Simulation summary

[LAK on r2SCAN geometries] a-InGaO (In:Ga = 1:1), In atom (bonded to 5 O; 2.78 Å from the defect) at an O vacancy holding two H (charge +2; as one H on metal and a hydroxyl; the missing O was bonded to 2 In and 1 Ga; nearest metals Ga at 1.9 Å, In at 2.3 Å, In at 2.3 Å, Ga at 3.6 Å and In at 3.7 Å) (remark: such values missed their lab check, which had only other elements; a learned potential made the glass): quadrupole coupling C_Q of ¹¹⁵In = 200 MHz
[HSE06 on r2SCAN geometries] amorphous InGaZnO4 of low density (5.24 g/cm³), In atom (bonded to 5 O at 2.02 to 2.19 Å), defect-free, quenched sample 8 (remark: such values missed their lab check, which had only other elements; a learned potential made the glass): quadrupole coupling C_Q of ¹¹⁵In = -244 MHz
[r2SCAN] amorphous mixed oxide of indium, gallium and zinc in the atomic proportions 4:2:3, In atom (bonded to 6 O; 2.98 Å from the defect) at interstitial H (charge -1; as H on metal; nearest metals Zn at 1.6 Å, In at 2.1 Å, In at 2.9 Å, In at 3.0 Å and In at 3.1 Å) (remark: such values missed their lab check, which had only other elements; a learned potential made the glass; usually not the lowest form at this charge): quadrupole coupling C_Q of ¹¹⁵In = 158 MHz, field-gradient asymmetry η = 0.40
[LAK on r2SCAN geometries] amorphous mixed oxide of indium, gallium and zinc in the atomic proportions 5:1:6, In atom (bonded to 5 O at 2.05 to 2.22 Å), non-defective cell, melt-quench realization 2 (remark: such values missed their lab check, which had only other elements; a learned potential made the glass): quadrupole coupling C_Q of ¹¹⁵In = 125 MHz
[HSE06 on r2SCAN geometries] amorphous In-Ga-Zn oxide (In:Ga:Zn = 2:2:1), In atom (bonded to 6 O; to 5 O without the defect; 2.64 Å from the defect) at interstitial H (charge -1; as a hydroxyl; nearest metals Ga at 2.4 Å, In at 2.6 Å, In at 2.6 Å, In at 2.6 Å and In at 2.9 Å) (remark: such values missed their lab check, which had only other elements; a learned potential made the glass; it may ionize in a larger cell; metals trap two of the electrons, and in HSE06 such forms are almost never as stable as charge +1): quadrupole coupling C_Q of ¹¹⁵In = 203 MHz
[HSE06 on r2SCAN geometries] a-InGaO (In:Ga = 2:1), In atom (bonded to 5 O; 2.75 Å from the defect) at interstitial H (charge -1; as a hydroxyl; nearest metals Ga at 2.4 Å, In at 2.7 Å, In at 2.8 Å, In at 2.8 Å and In at 3.2 Å) (remark: such values missed their lab check, which had only other elements; a learned potential made the glass; it may ionize in a larger cell; metals trap two of the electrons, and in HSE06 such forms are almost never as stable as charge +1): quadrupole coupling C_Q of ¹¹⁵In = 146 MHz
[LAK on r2SCAN geometries] amorphous mixed oxide of indium, gallium and zinc in the atomic proportions 5:1:3, In atom (with a share of the trapped electrons; neighbours O at 2.10, 2.37 and 2.41 Å; nearest metal In at 3.01 Å; 1.69 Å from the defect) at an O vacancy (charge 0; the missing O was bonded to 3 In and 1 Zn; nearest metals In at 1.7 Å, In at 1.9 Å, Zn at 2.2 Å, In at 2.7 Å and In at 3.5 Å) (remark: such values missed their lab check, which had only other elements; a learned potential made the glass): quadrupole coupling C_Q of ¹¹⁵In = -377 MHz, field-gradient asymmetry η = 0.38
[LAK on r2SCAN geometries] amorphous mixed oxide of indium, gallium and zinc in the atomic proportions 1:1:2, In atom (bonded to 6 O; to 5 O without the defect; 2.76 Å from the defect) at an O vacancy holding two H (charge +2; as one H on metal and a hydroxyl; the missing O was bonded to 2 In and 2 Zn; nearest metals In at 2.0 Å, Zn at 2.5 Å, In at 2.8 Å, Zn at 3.1 Å and Zn at 3.5 Å) (remark: such values missed their lab check, which had only other elements; a learned potential made the glass): quadrupole coupling C_Q of ¹¹⁵In = 252 MHz
[HSE06 on r2SCAN geometries] amorphous mixed oxide of indium, gallium and zinc in the atomic proportions 2:1:1, In atom (bonded to 6 O; 3.98 Å from the defect) at an O vacancy holding one H (charge -1; as H on metal; the missing O was bonded to 2 Ga and 1 Zn; nearest metals Ga at 1.7 Å, Ga at 1.9 Å, Zn at 2.4 Å, Ga at 2.6 Å and Ga at 3.7 Å) (remark: such values missed their lab check, which had only other elements; a learned potential made the glass; the structure isn't a minimum in HSE06; metals trap two of the electrons, and in HSE06 such forms are almost never as stable as charge +1): quadrupole coupling C_Q of ¹¹⁵In = -135 MHz
[HSE06 on r2SCAN geometries] amorphous mixed oxide of indium, gallium and zinc in the atomic proportions 1:2:1, In atom (bonded to 6 O; 3.21 Å from the defect) at interstitial H (charge -1; as H on metal; nearest metals In at 1.8 Å, In at 2.6 Å, In at 3.2 Å, In at 3.4 Å and Ga at 3.4 Å) (remark: such values missed their lab check, which had only other elements; a learned potential made the glass; usually not the lowest form at this charge; the sign means little, as η is near 1): quadrupole coupling C_Q of ¹¹⁵In = 195 MHz
[HSE06 on r2SCAN geometries] a-InZnO (In:Zn = 1:1), In atom (bonded to 6 O; to 5 O without the defect; 3.35 Å from the defect) at an O vacancy (charge +2; the missing O was bonded to 4 In; nearest metals In at 2.3 Å, In at 2.3 Å, In at 2.3 Å, In at 2.5 Å and In at 3.3 Å) (remark: such values missed their lab check, which had only other elements; a learned potential made the glass; the structure isn't a minimum in HSE06; includes a lasting rearrangement of the glass): quadrupole coupling C_Q of ¹¹⁵In = 247 MHz
[r2SCAN] amorphous mixed oxide of indium, gallium and zinc in the atomic proportions 1:3:2, In atom (bonded to 5 O; 3.67 Å from the defect) at an O vacancy holding two H (charge 0; as two H on metals; the missing O was bonded to 2 Ga and 1 Zn; nearest metals Ga at 1.7 Å, Zn at 2.0 Å, Ga at 2.0 Å, Ga at 3.1 Å and In at 3.4 Å) (remark: such values missed their lab check, which had only other elements; a learned potential made the glass): quadrupole coupling C_Q of ¹¹⁵In = 227 MHz, field-gradient asymmetry η = 0.63
[r2SCAN with semicore states] amorphous mixed oxide of indium, gallium and zinc in the atomic proportions 3:1:2, In atom (bonded to 6 O at 2.08 to 2.36 Å), non-defective cell, melt-quench realization 7 (remark: such values missed their lab check, which had only other elements; a learned potential made the glass; the sign means little, as η is near 1): quadrupole coupling C_Q of ¹¹⁵In = 308 MHz
[LAK on r2SCAN geometries] amorphous mixed oxide of indium, gallium and zinc in the atomic proportions 4:1:1, In atom (bonded to 6 O; 3.04 Å from the defect) at interstitial H (charge +1; as a hydroxyl; nearest metals In at 2.7 Å, In at 2.7 Å, In at 2.8 Å, In at 3.0 Å and In at 3.1 Å) (remark: such values missed their lab check, which had only other elements; a learned potential made the glass; the structure isn't a minimum in HSE06; includes a lasting rearrangement of the glass): quadrupole coupling C_Q of ¹¹⁵In = 266 MHz
[HSE06 on r2SCAN geometries] amorphous In-Ga oxide (In:Ga = 3:1), In atom (bonded to 6 O; 3.26 Å from the defect) at an O vacancy holding two H (charge +2; as one H on metal and a hydroxyl; the missing O was bonded to 2 In and 2 Ga; nearest metals Ga at 2.0 Å, In at 2.2 Å, Ga at 2.2 Å, In at 2.7 Å and Ga at 3.4 Å) (remark: such values missed their lab check, which had only other elements; a learned potential made the glass; the sign means little, as η is near 1): quadrupole coupling C_Q of ¹¹⁵In = -114 MHz
[r2SCAN] amorphous In-Ga-Zn oxide (In:Ga:Zn = 3:1:1), In atom (bonded to 6 O at 2.11 to 2.24 Å), defect-free, quenched sample 1 (remark: such values missed their lab check, which had only other elements; a learned potential made the glass): quadrupole coupling C_Q of ¹¹⁵In = 117 MHz, field-gradient asymmetry η = 0.49
[HSE06 on r2SCAN geometries] amorphous mixed oxide of indium, gallium and zinc in the atomic proportions 3:2:1, In atom (bonded to 4 O; to 5 O without the defect; 3.04 Å from the defect) at an O vacancy holding two H (charge 0; as two H on metals; the missing O was bonded to 2 In, 1 Ga and 1 Zn; nearest metals Zn at 1.9 Å, Ga at 2.1 Å, In at 2.5 Å, In at 3.1 Å and In at 3.6 Å) (remark: such values missed their lab check, which had only other elements; a learned potential made the glass; the sign means little, as η is near 1): quadrupole coupling C_Q of ¹¹⁵In = 209 MHz
[r2SCAN] amorphous In-Ga-Zn oxide (In:Ga:Zn = 10:1:1), In atom (neighbours O at 2.01, 2.10, 2.11 and 2.20 Å; H at 1.99 Å; nearest metal In at 3.06 Å; 1.99 Å from the defect) at an O vacancy holding two H (charge +2; as one H on metal and a hydroxyl; the missing O was bonded to 4 In; nearest metals In at 2.1 Å, In at 2.2 Å, In at 2.3 Å, In at 2.3 Å and In at 3.4 Å) (remark: such values missed their lab check, which had only other elements; a learned potential made the glass): quadrupole coupling C_Q of ¹¹⁵In = 211 MHz, field-gradient asymmetry η = 0.52
[HSE06 on r2SCAN geometries] amorphous In-Zn oxide (In:Zn = 1:5), In atom (bonded to 5 O; 3.20 Å from the defect) at interstitial H (charge -1; as H on metal; nearest metals Zn at 1.6 Å, Zn at 1.7 Å, Zn at 2.7 Å, Zn at 2.8 Å and In at 2.8 Å) (remark: such values missed their lab check, which had only other elements; a learned potential made the glass; usually not the lowest form at this charge): quadrupole coupling C_Q of ¹¹⁵In = 67 MHz
[LAK on r2SCAN geometries] amorphous mixed oxide of indium, gallium and zinc in the atomic proportions 2:1:2, In atom (bonded to 5 O; 2.50 Å from the defect) at an O vacancy holding one H (charge +1; as H on metal; the missing O was bonded to 3 In and 1 Ga; nearest metals Ga at 1.8 Å, In at 2.4 Å, In at 2.5 Å, In at 2.5 Å and Ga at 3.6 Å) (remark: such values missed their lab check, which had only other elements; a learned potential made the glass): quadrupole coupling C_Q of ¹¹⁵In = -260 MHz
[HSE06 on r2SCAN geometries] a-InZnO (In:Zn = 1:3), In atom (bonded to 5 O; 3.84 Å from the defect) at an O vacancy (charge 0; the missing O was bonded to 2 In and 2 Zn; nearest metals In at 1.7 Å, Zn at 2.3 Å, In at 2.5 Å, Zn at 2.6 Å and Zn at 3.1 Å) (remark: such values missed their lab check, which had only other elements; a learned potential made the glass; it may ionize in a larger cell; includes a lasting rearrangement of the glass): quadrupole coupling C_Q of ¹¹⁵In = 243 MHz
[LAK on r2SCAN geometries] In2O3 in the amorphous phase, In atom (bonded to 5 O; 3.90 Å from the defect) at interstitial H (charge -1; as a hydroxyl; nearest metals In at 2.7 Å, In at 2.8 Å, In at 2.9 Å, In at 3.0 Å and In at 3.1 Å) (remark: such values missed their lab check, which had only other elements; a learned potential made the glass; it may ionize in a larger cell; metals trap two of the electrons, and in HSE06 such forms are almost never as stable as charge +1): quadrupole coupling C_Q of ¹¹⁵In = -194 MHz